Q: What does ωB97M-V//r2SCAN+rVV10 give for the reaction Al(CH3CN)* + 3 F* → Al vacancy + AlF3(CH3CN)(g) at a top Al atom (originally bonded to 3 F and 3 O) on fluorinated alpha-Al$_2$O$_3$(0001), 10.2 F/nm² (rebuilt surface, 1.37 nm² simulation cell) (remark: not checked against measurements; the surface has many rebuilt forms, and lower ones may exist)?
A: The energy required for desorption of the etch product is 5.26 eV.

Q: What does r2SCAN+rVV10 give for the reaction Mg(dmae)* + F* → Mg vacancy + MgF(dmae)(g) (dmae = 2-dimethylaminoethoxide) at a top Mg atom (originally bonded to 5 F) on MgF2(110) (1.58 nm² cell) (remark: not checked against measurements)?
A: The energy required for desorption of the etch product is 6.57 eV.